Simulation summary

formula  case  functional  remark  result
a-Si4O5N2  one CO2 molecule, at one cell's bottleneck, in a ring of 6 Si, 1 N and 5 O atoms, centred 1.97 Å from the nearest atom of the undisturbed glass, closest contact C to O 2.43 Å, at the transition state  r2SCAN+rVV10  a learned potential made the glass; for the intact gas, which may also react with the glass  harmonic wavenumber of the guest with the glass held still (highest mode) 2400 cm-1; harmonic wavenumber of the guest with the glass held still (2nd highest mode) 1340 cm-1; harmonic wavenumber of the guest with the glass held still (3rd highest mode) 620 cm-1; harmonic wavenumber of the guest with the glass held still (4th highest mode) 610 cm-1; harmonic wavenumber of the guest with the glass held still (5th highest mode) 340 cm-1; harmonic wavenumber of the guest with the glass held still (6th highest mode) 220 cm-1
amorphous In-Ga-Zn oxide (In:Ga:Zn = 3:1:1)  hydroxyl's H at an O vacancy holding two H (charge +2)  HSE06 on r2SCAN geometries  such values missed their lab check, which had only other elements; a learned potential made the glass  size of the quadrupole coupling C_Q of ²H (mean over 4 sites) 0.239 MHz; size of the quadrupole coupling C_Q of ²H (lowest of 4 sites) 0.205 MHz; size of the quadrupole coupling C_Q of ²H (highest of 4 sites) 0.278 MHz; scatter (1σ) of the size of the quadrupole coupling C_Q of ²H (over 4 sites) 0.036 MHz
clean TiN(100)  N atom (bonded to 2 H and N, and to Ti of the surface; one of 2 alike) of intact adsorbed N2H4, coverage 0.86 per nm²  PBEsol ΔSCF on r2SCAN+rVV10 geometries  not checked against measurements  core-level N 1s binding-energy shift (relative to N bonded to 2 H and N in gaseous N2H4, after adding the adsorbate-free surface's work function) -1.59 eV
monoclinic hafnium oxide  Hf-site As, net spin 0 μB at charge -3 and 1 μB at charge -4  hybrid DFT (HSE06)  one charge is never the lowest (negative U); the same atoms are lower as another defect; a lower electronic state was found; it has rearranged away from the named sites; such values missed their lab check  relaxation energy (charge -3, from the geometry of charge -4) 2.92 eV
Si(100)-(2×1) with one H on each dimer atom and adsorbed SnCl4  coverage 0.85 per nm², intact  r2SCAN+rVV10  not checked against measurements; at best metastable, as a reacted form is lower in r2SCAN+rVV10  adsorption energy (negative if bound) -0.38 eV
clean (0001) surface of ruthenium  surface Ru atom (bonded to H and 9 Ru; level with the adsorbate-free surface's top heavy atom) beside intact adsorbed Hf(NEtMe)4, coverage 0.63 per nm²  RPBE ΔSCF on r2SCAN+rVV10 geometries  its lab check passed, but had no case like this  core-level Ru 3d5/2 binding energy (from the Fermi level, calibrated to one measured line) 279.68 eV; core-level Ru 3d5/2 binding-energy shift (relative to the substrate's own line) -0.31 eV
amorphous In-Ga-Zn oxide (In:Ga:Zn = 1:1:2)  O atom (neighbours Zn at 1.94 Å (which has 5 O), Zn at 1.99 Å (4 O), Ga at 2.11 Å (6 O), In at 2.15 Å (5 O); 2.35 Å from the defect) with the most spin in its sphere at interstitial H (charge 0; as H on metal; nearest metals Zn at 1.7 Å, Zn at 1.7 Å, Ga at 2.7 Å, Zn at 3.1 Å and In at 3.2 Å)  DFT (r2SCAN)  a learned potential made the glass; the structure isn't a minimum in HSE06; this form is never the stable one in HSE06  isotropic ¹⁷O hyperfine coupling -44.0 MHz; principal ¹⁷O hyperfine value (smallest in size) -11.0 MHz; principal ¹⁷O hyperfine value (middle in size) -12.0 MHz; principal ¹⁷O hyperfine value (largest in size) -107 MHz
the gas-phase protolysis ZrCl4 + HI → ZrCl3I + HCl  -  transition-state theory with Eckart tunneling on CCSD(T)//ωB97X-D3(BJ)  the same calculation in ωB97M-V missed its lab check on rates; its basis overbinds saddles with such heavy atoms, so the barrier is probably too low  log10 of the rate constant in cm³ molecule⁻¹ s⁻¹ (100 °C, high-pressure limit) -17.8; log10 of the rate constant in cm³ molecule⁻¹ s⁻¹ (200 °C, high-pressure limit) -16.7; log10 of the rate constant in cm³ molecule⁻¹ s⁻¹ (300 °C, high-pressure limit) -15.9; log10 of the rate constant in cm³ molecule⁻¹ s⁻¹ (400 °C, high-pressure limit) -15.4